{"compound": "orthorhombic LaRhGa", "space_group": "Amm2", "method": "PET-OMat-S (machine-learned potential)", "shear modulus (Hill average) [GPa]": 22.21, "Young's modulus (Hill average) [GPa]": 60.86, "highest zone-centre vibration of the computed cell [cm⁻¹]": 216.0, "Poisson's ratio (Hill average)": 0.370, "longitudinal speed of sound in a polycrystal [km/s]": 3.777, "transverse speed of sound in a polycrystal [km/s]": 1.715}
{"compound": "trigonal NbTiS3Te", "space_group": "P3m1", "method": "HSE06+D3(BJ)", "lowest optical phonon at the zone centre (negative if imaginary) [cm⁻¹]": 33.49}